Calculated properties

crystal & system & functional & remark & quadrupole coupling C_Q of ¹⁷O [MHz] \\
\hline
underdense amorphous InGaZnO$_4$ of density 4.75 g/cm³ & O atom (bonded to 1 In and 2 Ga; 3.86 Å from the defect) at interstitial H (charge +1; as a hydroxyl; nearest metals Ga at 2.5 Å, Ga at 2.5 Å, Zn at 2.6 Å, In at 2.9 Å and In at 3.2 Å) & LAK on r²SCAN geometries & such values missed their lab check; a learned potential made the glass; the structure isn't a minimum in HSE06 & 4.87 \\